Simulation summary

compound; space group; system; theory; result
LiYSiO4; P2_1/c; electrons; HSE06 + SOC; absolute Seebeck coefficient S(T = 600 K) at doping level N = 1e+21 cm⁻³ -28 uV/K
Y3CTe; Cmcm; -; DFT (r2SCAN); bulk resistivity times mean free path along the axis where the product is largest 64.3 ×10⁻¹⁶ Ω m²